Computed values

N12 run on Ga1 Ge1 Mn1 [P4/nmm], Re_Ge, on 1 of 8 sublattice sites (remark: doubtful: it includes the strain energy of another functional's geometry) finished: energy of substitution = 1.84 eV
PET-OMat-S (machine-learned potential) run on Cd2 Hg1 Se6 Zn3 [Cm], Bi_Se (next to 1 Cd, 2 Hg and 1 Zn), on 1 of 18 sublattice sites finished: energy of substitution = 1.90 eV
MS0 run on cubic BaSnO3 [Pm-3m], Co substituting for Sn, 1 in 8 (remark: doubtful: it includes the strain energy of another functional's geometry) finished: energy of substitution = 3.42 eV
GGA-PBEsol run on Hf1 Pt1 Ru1 Si2 [I-4m2], Cu_Pt, on 1 of 5 sublattice sites finished: energy of substitution = 1.39 eV
DFT-LDA run on Ca2 Cu4 Mg1 Si3 [C222], Ti_Ca, on 1 of 6 sublattice sites (remark: doubtful: it includes the strain energy of another functional's geometry) finished: energy of substitution = 1.09 eV
r2SCAN meta-GGA run on Ag1 Se2 Yb1 [P212121], Pb_Ag, on 1 of 8 sublattice sites (remark: doubtful: two programs disagree under PBEsol) finished: energy of substitution = -0.81 eV
BEEF-vdW run on iron trigallide [P42/mnm], Na_Fe, on 1 of 8 sublattice sites (remark: doubtful: it includes the strain energy of another functional's geometry) finished: energy of substitution = 3.54 eV
PET-MAD-S 1.6 (machine-learned potential) run on tantalum disulphide [R-3m], Ga_Ta, on 1 of 8 sublattice sites (remark: doubtful: it includes the strain energy of another functional's geometry) finished: energy of substitution = 2.07 eV
HSE06 hybrid DFT run on Mg1 O4 V2 [I41/amd], Au_V, on 1 of 8 sublattice sites (remark: doubtful) finished: energy of substitution = 8.31 eV
GGA-PBEsol run on Co2 Ga3 Sr1 [Cmcm], Ni_Co, on 1 of 8 sublattice sites finished: energy of substitution = -0.39 eV
HSE06 hybrid DFT run on Au4 Yb1 [C2/m], Li_Au, on 1 of 24 sublattice sites (remark: doubtful: it includes the strain energy of another functional's geometry) finished: energy of substitution = -0.52 eV
GGA-PBEsol run on zinc-blende gallium(III) antimonide, S_Sb, on 1 of 16 sublattice sites (remark: doubtful) finished: energy of substitution = 0.01 eV
SevenNet-0 (machine-learned potential) run on L12 zirconium trialuminide, Lu_Zr, on 1 of 8 sublattice sites finished: energy of substitution = 0.49 eV
AM05 run on lead diselenide [Pa-3], Cl_Se, on 1 of 16 sublattice sites (remark: doubtful: it includes the strain energy of another functional's geometry) finished: energy of substitution = -0.70 eV
TM run on Au1 La1 S2 [Pbcm], P_S (5-fold site), on 1 of 16 sublattice sites (remark: doubtful: it includes the strain energy of another functional's geometry) finished: energy of substitution = 2.54 eV
GGA-PBEsol run on Al1 As2 In3 P2 [Cmm2], S_As, on 1 of 8 sublattice sites finished: energy of substitution = 0.10 eV